First-principles data

r2SCAN meta-GGA run on Au4HfY in P4/mmm, (110) slab, outermost layer Au4HfY, subsurface Au4HfY finished: surface energy σ = 1.1 J/m²
r2SCAN with HSE06 band edges run on CaIn2P2 in P63/mmc, In vacancy defect (Vac_In), at the chemical potential limit most favorable to the defect finished: energy of formation for net charge -3 with the electron chemical potential at the VBM = 2.95 eV